Simulation summary

1. amorphous InGaZnO<sub>4</sub> generated with a cooling rate of 270 K/ps, O atom (bonded to 3 In and 1 Ga; 3.16 Å from the defect) at an O vacancy (charge +2; the missing O was bonded to 1 In, 1 Ga and 1 Zn; nearest metals Zn at 1.7 Å, In at 2.1 Å, Ga at 2.9 Å, Zn at 3.2 Å and Zn at 3.5 Å): r2SCAN (remark: not checked against measurements; a learned potential made the glass; includes a lasting rearrangement of the glass; without the cell's charged background, about 0.2 eV higher per unit of positive charge; with the core hole its sign may differ) initial-state O 1s core-level binding energy shift relative to the O average in the defect-free film 0.25 eV, initial-state O 1s core-level shift (CLS) from the same atom's binding energy in the pristine structure 0.55 eV